Simulation summary

Q: What does B2GP-PLYP-D3(BJ)//ωB97X-D3(BJ) give for the gas-phase dissociation Ni(PF3)2 → Ni(PF3) + PF3 (remark: not checked against measurements)?
A: The bond dissociation energy (BDE) at 0 K is 1.83 eV.